Calculated properties

formula; case; functional; remark; change in harmonic wavenumber when the defect's silicon-28 atom is replaced by silicon-30 [cm⁻¹]; harmonic isotopic shift on replacing ¹⁶O with ¹⁸O at a site 1.58 Å from the defect's Si [cm⁻¹]
monoclinic hafnia; Si(Hf)–V(Hf) pair, charge -4, C1 symmetry, local vibrational mode: the highest of 3; r2SCAN; its lab check passed, but had no case like this; -13.8; -20.6